Computed values

Calculations on an isolated 0.43 nm thick (001) slab of TiSi2 (titanium disilicide) [Fddd, orthorhombic] ([1-10] transport at 300 K, thickness of 2 atomic layers, lattice parameters ordered a < b < c) with PBEsol on rescaled r2SCAN geometries (remark: not checked against measurements) yield a ballistic conductance per width (Fermi level shifted by -0.2 eV) of 3.97 G₀/nm, a ballistic conductance per width (Fermi level shifted by -0.1 eV) of 4.41 G₀/nm, a ballistic conductance per width (Fermi level shifted by +0.1 eV) of 4.51 G₀/nm and a ballistic conductance per width (Fermi level shifted by +0.2 eV) of 4.20 G₀/nm. Calculations on an isolated 0.61 nm thick (100) slab of Al3Sc (scandium trialuminide) [Pm-3m, cubic] (3 atomic layers thick, Al-terminated top and bottom, top side covered with 6 ordered Cl adatoms per nm², current in the [010] direction at 300 K) with r2SCAN (remark: not checked against measurements) yield a ballistic conductance per width of 5.09 G₀/nm, a ballistic conductance per cross-sectional area of 0.643 ×10¹⁵ S/m², a ratio to the bulk's ballistic conductance per area of 1.11, a ratio to the bulk's conductivity (at the same constant relaxation time) of 0.873 and a ratio to the clean film's ballistic conductance (along the same crystal direction) of 0.944. With RPBE on rescaled r2SCAN geometries, we obtain for an isolated 1.77 nm thick (110) slab of Cu (copper) [Fm-3m, cubic] (conduction along [1-10] at 300 K, 14 atomic planes thick) (remark: not checked against measurements) a ballistic conductance per width (Fermi level shifted by -0.2 eV) of 26.4 G₀/nm, a ballistic conductance per width (Fermi level shifted by -0.1 eV) of 26.7 G₀/nm, a ballistic conductance per width (Fermi level shifted by +0.1 eV) of 26.8 G₀/nm and a ballistic conductance per width (Fermi level shifted by +0.2 eV) of 26.9 G₀/nm. With PBEsol + non-self-consistent spin-orbit coupling on rescaled r2SCAN geometries, we obtain for an isolated 0.68 nm thick (110) slab of Ir (iridium) [Fm-3m, cubic] (5-atomic-layer slab, ordered N adsorption on the top side at a coverage of 9.5 × 10¹⁴ atoms/cm², conduction along [1-10] at 300 K) (remark: not checked against measurements) a ballistic conductance per width of 10.9 G₀/nm, a ballistic conductance per cross-sectional area of 1.24 ×10¹⁵ S/m², a ratio to the bulk's ballistic conductance per area of 0.639 and a ratio to the bulk's conductivity (at the same constant relaxation time) of 0.401. With r2SCAN, we obtain for an isolated 3.98 nm thick (0001) slab of MoP (molybdenum phosphide) [P-6m2, hexagonal] (thickness 25 atomic layers, two Mo-terminated surfaces, T = 300 K, I ∥ [11-20]) (remark: not checked against measurements) a ballistic conductance per width (Fermi level shifted by -0.2 eV) of 28.7 G₀/nm, a ballistic conductance per width (Fermi level shifted by -0.1 eV) of 29.7 G₀/nm, a ballistic conductance per width (Fermi level shifted by +0.1 eV) of 27.9 G₀/nm and a ballistic conductance per width (Fermi level shifted by +0.2 eV) of 27.4 G₀/nm. Calculations on an isolated 3 nm thick (111) slab of Mo (molybdenum) [Im-3m, cubic] (conduction along [1-21] at 300 K, 33 atomic planes thick) with PBEsol on rescaled r2SCAN geometries (remark: not checked against measurements) yield a ballistic conductance per width (Fermi level shifted by -0.2 eV) of 21.7 G₀/nm, a ballistic conductance per width (Fermi level shifted by -0.1 eV) of 22.0 G₀/nm, a ballistic conductance per width (Fermi level shifted by +0.1 eV) of 20.2 G₀/nm and a ballistic conductance per width (Fermi level shifted by +0.2 eV) of 21.9 G₀/nm. Calculations on an isolated 1.71 nm thick (0001) slab of Ru (ruthenium) [P6_3/mmc, hexagonal] (conduction along [11-20] at 300 K, 8 atomic planes thick) with PBEsol + non-self-consistent spin-orbit coupling on rescaled r2SCAN geometries (remark: not checked against measurements) yield a ballistic conductance per width (Fermi level shifted by -0.2 eV) of 34.5 G₀/nm, a ballistic conductance per width (Fermi level shifted by -0.1 eV) of 33.6 G₀/nm, a ballistic conductance per width (Fermi level shifted by +0.1 eV) of 33.9 G₀/nm and a ballistic conductance per width (Fermi level shifted by +0.2 eV) of 34.9 G₀/nm. Calculations on an isolated 0.73 nm thick (110) slab of Au (gold) [Fm-3m, cubic] (conduction along [001] at 300 K, 5 atomic planes thick) with RPBE on rescaled r2SCAN geometries (remark: not checked against measurements) yield a ballistic conductance per width of 6.96 G₀/nm, a ballistic conductance per cross-sectional area of 0.727 ×10¹⁵ S/m², a ratio to the bulk's ballistic conductance per area of 0.866 and a ratio to the bulk's conductivity (at the same constant relaxation time) of 0.724. With PBEsol on rescaled r2SCAN geometries, we obtain for an isolated 0.43 nm thick (100) slab of NiAl (nickel monoaluminide) [Pm-3m, cubic] (thickness 3 atomic layers, two Al-terminated surfaces, T = 300 K, I ∥ [010]) (remark: not checked against measurements) a ballistic conductance per width (Fermi level shifted by -0.2 eV) of 7.27 G₀/nm, a ballistic conductance per width (Fermi level shifted by -0.1 eV) of 7.94 G₀/nm, a ballistic conductance per width (Fermi level shifted by +0.1 eV) of 8.58 G₀/nm and a ballistic conductance per width (Fermi level shifted by +0.2 eV) of 8.77 G₀/nm. With PBEsol + non-self-consistent spin-orbit coupling on rescaled r2SCAN geometries, we obtain for a free-standing 2.37 nm thick (111) film of Ag [Fm-3m] (10 atomic layers, 300 K, current along [10-1]) (remark: not checked against measurements) a ballistic conductance per width (Fermi level shifted by -0.2 eV) of 27.1 G₀/nm, a ballistic conductance per width (Fermi level shifted by -0.1 eV) of 27.4 G₀/nm, a ballistic conductance per width (Fermi level shifted by +0.1 eV) of 28.0 G₀/nm and a ballistic conductance per width (Fermi level shifted by +0.2 eV) of 28.4 G₀/nm. With PBEsol on rescaled r2SCAN geometries, we obtain for an isolated 1.84 nm thick (010) slab of NiSi (nickel monosilicide) [Pnma, orthorhombic] (11-atomic-layer slab, ordered N adsorption on the top side at a coverage of 3.5 × 10¹⁴ atoms/cm², conduction along [001] at 300 K) (remark: not checked against measurements) a ballistic conductance per width (Fermi level shifted by -0.2 eV) of 8.12 G₀/nm, a ballistic conductance per width (Fermi level shifted by -0.1 eV) of 7.66 G₀/nm, a ballistic conductance per width (Fermi level shifted by +0.1 eV) of 7.80 G₀/nm and a ballistic conductance per width (Fermi level shifted by +0.2 eV) of 8.37 G₀/nm. Calculations on an isolated 1.21 nm thick (110) slab of Rh (rhodium) [Fm-3m, cubic] (9-atomic-layer slab, ordered Cl adsorption on the top side at a coverage of 9.8 × 10¹⁴ atoms/cm², conduction along [001] at 300 K) with r2SCAN (remark: not checked against measurements; magnetic here, unlike the bulk, perhaps spuriously; functionals differ widely on its moments; the adsorbed atoms are so close that they probably repel and overlap) yield a ballistic conductance per width of 18.2 G₀/nm, a ballistic conductance per cross-sectional area of 1.17 ×10¹⁵ S/m², a ratio to the bulk's ballistic conductance per area of 0.491, a ratio to the bulk's conductivity (at the same constant relaxation time) of 0.270, a share of the ballistic conductance in the majority spin channel of 55 % and a ratio to the clean film's ballistic conductance (along the same crystal direction) of 0.802. Calculations on an isolated 1.04 nm thick (100) slab of RuAl (ruthenium aluminide) [Pm-3m, cubic] (7 atomic layers thick, Al-terminated top and bottom, top side covered with 5.6 ordered F adatoms per nm², current in the [010] direction at 300 K) with PBEsol on rescaled r2SCAN geometries (remark: not checked against measurements) yield a ballistic conductance per width (Fermi level shifted by -0.2 eV) of 14.3 G₀/nm, a ballistic conductance per width (Fermi level shifted by -0.1 eV) of 13.2 G₀/nm, a ballistic conductance per width (Fermi level shifted by +0.1 eV) of 9.91 G₀/nm and a ballistic conductance per width (Fermi level shifted by +0.2 eV) of 8.75 G₀/nm. With PBEsol + non-self-consistent spin-orbit coupling on rescaled r2SCAN geometries, we obtain for a free-standing 0.69 nm thick (110) film of PtAl [P213] (12 atomic layers, both faces Al-terminated and cut 0.65 Å above the next Al/Pt layer, 300 K, current along [1-10]) (remark: not checked against measurements) a ballistic conductance per width (Fermi level shifted by -0.2 eV) of 4.64 G₀/nm, a ballistic conductance per width (Fermi level shifted by -0.1 eV) of 4.29 G₀/nm, a ballistic conductance per width (Fermi level shifted by +0.1 eV) of 4.53 G₀/nm and a ballistic conductance per width (Fermi level shifted by +0.2 eV) of 4.22 G₀/nm.